HfCu₂Te₂Se (#12), missing hafnium atom (V_Hf) by r2SCAN with HSE06 band edges (remark: further charges may be stable) → number of unpaired spins in charge state 0 0.00, number of unpaired spins in charge state -2 2, number of unpaired spins in charge state -3 1
InAsSe₃ (#12), magnesium atom occupying an indium lattice site (Mg_In) by r2SCAN+rVV10 with HSE06 band edges (remark: further charges may be stable) → number of unpaired spins in charge state 0 1, number of unpaired spins in charge state -1 0.00
ordered GaSb₀.₅P₀.₅ (#122), antimony self-interstitial (Sbᵢ) by r2SCAN with HSE06 band edges → number of unpaired spins in charge state +1 0.00, number of unpaired spins in charge state 0 1, number of unpaired spins in charge state -1 0.00
beta-K₂CO₃, calcium atom occupying a potassium lattice site (Ca_K), Wyckoff position 4a (0, 0, 0) by r2SCAN with HSE06 band edges (remark: further charges may be stable) → number of unpaired spins in charge state +1 0.00, number of unpaired spins in charge state 0 1